Within DFT-r2SCAN, an In atom (bonded to 4 O and 1 H; to 5 O without the defect; 2.06 Å from the defect) at an O vacancy holding one H (charge +1; as H on metal; the missing O was bonded to 2 In and 2 Zn; nearest metals In at 1.9 Å, In at 2.4 Å, Zn at 2.8 Å, Zn at 2.8 Å and Zn at 3.0 Å) in amorphous InGaZnO4 quenched at 270 K/ps (remark: not checked against measurements; a learned potential made the glass; without the cell's charged background, about 0.2 eV higher per unit of positive charge; with the core hole its sign may differ) is found to have an initial-state In 1s binding-energy shift (relative to its element's mean in the defect-free film) of 0.65 eV and an initial-state In 1s binding-energy shift (relative to the same atom without the defect) of 0.17 eV.